First-principles data

NiAl [Pm-3m, No. 221], isolated 0.74 nm thick (111) slab, 9 atomic layers, both faces Al-terminated, with 7.1 Cl atoms/nm² adsorbed in an ordered layer on the top face, 300 K, current along [10-1] | PBEsol on rescaled r²SCAN geometries (remark: not checked against measurements) | ballistic electrical conductance per unit width with a rigid -0.2 eV shift of the Fermi level: 7.41 G₀/nm | ballistic electrical conductance per unit width with a rigid -0.1 eV shift of the Fermi level: 8.13 G₀/nm | ballistic electrical conductance per unit width with a rigid +0.1 eV shift of the Fermi level: 9.88 G₀/nm | ballistic electrical conductance per unit width with a rigid +0.2 eV shift of the Fermi level: 10.2 G₀/nm
Ta [Im-3m], free-standing 1.4 nm thick (110) film, 6 atomic layers, 300 K, current along [001] | RPBE on rescaled r²SCAN geometries (remark: not checked against measurements) | ballistic conductance per unit width: 29.3 G₀/nm | ballistic Landauer conductance per cross-sectional area G/A: 1.60 ×10¹⁵ S/m² | bulk-normalized ballistic conductance per area: 0.918 | relative conductivity σ/σ_bulk (constant-τ approximation, same τ for both): 0.840
RuAl [Pm-3m, No. 221], isolated 1.04 nm thick (100) slab, 7 atomic layers, both faces Al-terminated, with 5.6 O atoms/nm² adsorbed in an ordered layer on the top face, 300 K, current along [011] | r2SCAN (remark: not checked against measurements) | ballistic electrical conductance per unit width with a rigid -0.2 eV shift of the Fermi level: 11.5 G₀/nm | ballistic electrical conductance per unit width with a rigid -0.1 eV shift of the Fermi level: 10.5 G₀/nm | ballistic electrical conductance per unit width with a rigid +0.1 eV shift of the Fermi level: 8.42 G₀/nm | ballistic electrical conductance per unit width with a rigid +0.2 eV shift of the Fermi level: 7.97 G₀/nm
Ir [Fm-3m, No. 225], isolated 0.44 nm thick (111) slab, 2 atomic layers, 300 K, current along [10-1] | PBEsol on rescaled r²SCAN geometries (remark: not checked against measurements) | ballistic conductance per unit width: 12.7 G₀/nm | ballistic Landauer conductance per cross-sectional area G/A: 2.22 ×10¹⁵ S/m² | bulk-normalized ballistic conductance per area: 1.09 | relative conductivity σ/σ_bulk (constant-τ approximation, same τ for both): 0.731
CoAl [Pm-3m, No. 221], isolated 0.8 nm thick (110) slab, 4 atomic layers, with 8.9 F atoms/nm² adsorbed in an ordered layer on the top face, 300 K, current along [001] | RPBE on rescaled PBEsol geometries (remark: not checked against measurements) | ballistic electrical conductance per unit width with a rigid -0.2 eV shift of the Fermi level: 10.5 G₀/nm | ballistic electrical conductance per unit width with a rigid -0.1 eV shift of the Fermi level: 9.97 G₀/nm | ballistic electrical conductance per unit width with a rigid +0.1 eV shift of the Fermi level: 7.51 G₀/nm | ballistic electrical conductance per unit width with a rigid +0.2 eV shift of the Fermi level: 6.35 G₀/nm
Mo [Im-3m], free-standing 0.95 nm thick (100) film, 6 atomic layers, 300 K, current along [011] | PBEsol + non-self-consistent spin-orbit coupling on rescaled r²SCAN geometries (remark: not checked against measurements) | ballistic conductance per unit width: 11.3 G₀/nm | ballistic Landauer conductance per cross-sectional area G/A: 0.934 ×10¹⁵ S/m² | bulk-normalized ballistic conductance per area: 0.764 | relative conductivity σ/σ_bulk (constant-τ approximation, same τ for both): 0.394
NiSi2 [Fm-3m], free-standing 0.45 nm thick (100) film, 3 atomic layers, both faces Si-terminated, 300 K, current along [001] | PBEsol on rescaled r²SCAN geometries (remark: not checked against measurements) | ballistic electrical conductance per unit width with a rigid -0.2 eV shift of the Fermi level: 8.55 G₀/nm | ballistic electrical conductance per unit width with a rigid -0.1 eV shift of the Fermi level: 8.81 G₀/nm | ballistic electrical conductance per unit width with a rigid +0.1 eV shift of the Fermi level: 8.48 G₀/nm | ballistic electrical conductance per unit width with a rigid +0.2 eV shift of the Fermi level: 8.33 G₀/nm
IrAl [Pm-3m, No. 221], isolated 1.06 nm thick (110) slab, 5 atomic layers, with 7.9 Cl atoms/nm² adsorbed in an ordered layer on the top face, 300 K, current along [001] | RPBE on rescaled r²SCAN geometries (remark: not checked against measurements; the adsorbed atoms are so close that they probably repel and overlap) | ballistic conductance per unit width: 9.14 G₀/nm | ballistic Landauer conductance per cross-sectional area G/A: 0.661 ×10¹⁵ S/m² | bulk-normalized ballistic conductance per area: 1.92 | relative conductivity σ/σ_bulk (constant-τ approximation, same τ for both): 1.74 | fraction of the adsorbate-free film's ballistic conductance along the same lattice direction: 0.851
NbP [I41md, No. 109], isolated 0.5 nm thick (100) slab, 3 atomic layers, 300 K, current along [010] | r2SCAN (remark: not checked against measurements; magnetic here, unlike the bulk, perhaps spuriously; functionals differ widely on its moments) | ballistic electrical conductance per unit width with a rigid -0.2 eV shift of the Fermi level: 3.76 G₀/nm | ballistic electrical conductance per unit width with a rigid -0.1 eV shift of the Fermi level: 3.62 G₀/nm | ballistic electrical conductance per unit width with a rigid +0.1 eV shift of the Fermi level: 2.46 G₀/nm | ballistic electrical conductance per unit width with a rigid +0.2 eV shift of the Fermi level: 2.90 G₀/nm
MoP [P-6m2], free-standing 1.11 nm thick (0001) film, 7 atomic layers, both faces P-terminated, 300 K, current along [11-20] | PBEsol on rescaled r²SCAN geometries (remark: not checked against measurements) | ballistic conductance per unit width: 4.28 G₀/nm | ballistic Landauer conductance per cross-sectional area G/A: 0.300 ×10¹⁵ S/m² | bulk-normalized ballistic conductance per area: 0.478 | relative conductivity σ/σ_bulk (constant-τ approximation, same τ for both): 0.269
Al3Sc [Pm-3m, No. 221], isolated 1.18 nm thick (111) slab, 5 atomic layers, with 3.5 O atoms/nm² adsorbed in an ordered layer on the top face, 300 K, current along [10-1] | RPBE on rescaled r²SCAN geometries (remark: not checked against measurements) | ballistic electrical conductance per unit width with a rigid -0.2 eV shift of the Fermi level: 6.04 G₀/nm | ballistic electrical conductance per unit width with a rigid -0.1 eV shift of the Fermi level: 5.59 G₀/nm | ballistic electrical conductance per unit width with a rigid +0.1 eV shift of the Fermi level: 5.30 G₀/nm | ballistic electrical conductance per unit width with a rigid +0.2 eV shift of the Fermi level: 5.08 G₀/nm
Pd2Si [P-62m, No. 189], isolated 0.9 nm thick (0001) slab, 5 atomic layers, both faces Pd/Si-terminated and cut 1.75 Å above the next Pd/Si layer, 300 K, current along [1-100] | RPBE on rescaled r²SCAN geometries (remark: not checked against measurements) | ballistic electrical conductance per unit width with a rigid -0.2 eV shift of the Fermi level: 4.66 G₀/nm | ballistic electrical conductance per unit width with a rigid -0.1 eV shift of the Fermi level: 3.30 G₀/nm | ballistic electrical conductance per unit width with a rigid +0.1 eV shift of the Fermi level: 4.53 G₀/nm | ballistic electrical conductance per unit width with a rigid +0.2 eV shift of the Fermi level: 5.17 G₀/nm
CoSi2 [Fm-3m, No. 225], isolated 1.23 nm thick (111) slab, 12 atomic layers, both faces Si-terminated and cut 0.77 Å above the next Co layer, with 8.2 F atoms/nm² adsorbed in an ordered layer on the top face, 300 K, current along [10-1] | RPBE on rescaled r²SCAN geometries (remark: not checked against measurements) | ballistic electrical conductance per unit width with a rigid -0.2 eV shift of the Fermi level: 12.0 G₀/nm | ballistic electrical conductance per unit width with a rigid -0.1 eV shift of the Fermi level: 12.0 G₀/nm | ballistic electrical conductance per unit width with a rigid +0.1 eV shift of the Fermi level: 9.86 G₀/nm | ballistic electrical conductance per unit width with a rigid +0.2 eV shift of the Fermi level: 8.45 G₀/nm
CoSi [P213], free-standing 1.1 nm thick (100) film, 20 atomic layers, both faces Co/Si-terminated and cut 0.87 Å above the next Co/Si layer, with 5.2 H atoms/nm² adsorbed in an ordered layer on the top face, 300 K, current along the more conductive in-plane <100> axis | RPBE on rescaled r²SCAN geometries (remark: not checked against measurements; functionals differ widely on its moments) | ballistic electrical conductance per unit width with a rigid -0.2 eV shift of the Fermi level: 3.94 G₀/nm | ballistic electrical conductance per unit width with a rigid -0.1 eV shift of the Fermi level: 3.73 G₀/nm | ballistic electrical conductance per unit width with a rigid +0.1 eV shift of the Fermi level: 4.08 G₀/nm | ballistic electrical conductance per unit width with a rigid +0.2 eV shift of the Fermi level: 3.79 G₀/nm
NbAs [I41md], free-standing 0.59 nm thick (001) film, 4 atomic layers, unlike faces with the top one Nb-terminated, with 8.3 Cl atoms/nm² adsorbed in an ordered layer on the top face, 300 K, current along the less conductive in-plane <100> axis | PBEsol on rescaled r²SCAN geometries (remark: not checked against measurements) | ballistic electrical conductance per unit width with a rigid -0.2 eV shift of the Fermi level: 3.14 G₀/nm | ballistic electrical conductance per unit width with a rigid -0.1 eV shift of the Fermi level: 2.39 G₀/nm | ballistic electrical conductance per unit width with a rigid +0.1 eV shift of the Fermi level: 2.31 G₀/nm | ballistic electrical conductance per unit width with a rigid +0.2 eV shift of the Fermi level: 2.24 G₀/nm
Ru [P63/mmc], free-standing 1.49 nm thick (0001) film, 7 atomic layers, 300 K, current along [11-20] | RPBE on rescaled r²SCAN geometries (remark: not checked against measurements) | ballistic electrical conductance per unit width with a rigid -0.2 eV shift of the Fermi level: 28.7 G₀/nm | ballistic electrical conductance per unit width with a rigid -0.1 eV shift of the Fermi level: 31.0 G₀/nm | ballistic electrical conductance per unit width with a rigid +0.1 eV shift of the Fermi level: 29.2 G₀/nm | ballistic electrical conductance per unit width with a rigid +0.2 eV shift of the Fermi level: 29.7 G₀/nm